Calculated properties

TaPt2Ni in No. 119 was studied in r2SCAN, where its resistivity times mean free path, ρλ (in the basal plane) equals 16.68 10⁻¹⁶ Ω m² and its resistivity times mean free path, ρλ (along c) equals 13.62 10⁻¹⁶ Ω m².
Within r2SCAN, AgCd2InS4 in No. 121 ((001) plane strained biaxially by -1.5%) is found to have an energy relative to the unstrained cell of 1.619 meV/atom and a mean in-plane stress, positive in tension of -0.697 GPa.